First-principles data

AlSb by PW91 => calculated E_gap 1.25 eV; vs experiment: band gap 1.6 eV (zincblende, 0 K)
Hf₂TiZrS₈ (P2/m, monoclinic) by PBE+D3(BJ) => mean separation ⟨d⟩ between hafnium and its 6 closest neighbors 2.532 Å, mean separation ⟨d⟩ between titanium and its 6 closest neighbors 2.454 Å
RbKH2 (R-3m), Ba substituting for K, 1 in 7 by revPBE+D3(BJ) (remark: doubtful: it includes the strain energy of another functional's geometry) => substitution energy 0.41 eV
wurtzite ZnSe (P63mc), (10-10) surface, 10.5 Å film by HSE06@PBE => calculated E_gap 2.69 eV; vs experiment: bulk ZnSe (wurtzite, P63mc): band gap 2.8 eV
In₃AlO₆ (R3, rhombohedral), neutral In vacancy (V_{In}) (site 2 of 3), 40-atom cell, from the pure elements by MACE-MPA-0 (machine-learned potential) => defect formation enthalpy ΔHf 6.95 eV
B27 FeB, (001) surface, 6.0 Å film by DFT (PBEsol) => DOS within ~0.2 eV of EF 0.615 states/eV per atom, DOS spin polarization near EF -41.11 %, highest spin magnetic moment among all atomic sites 2.099 μB
D019 Ti₃Al, (0001) surface, 11.5 Å film by DFT (PBEsol) => mean nearest-neighbour distance 2.779 Å, distance between the top and bottom atomic planes of the slab 9.278 Å, shortest interatomic distance d_min 2.761 Å
Ge₂SSe (P2₁/m, monoclinic), 2D slab, 2 layers by LAK => EA 3.34 eV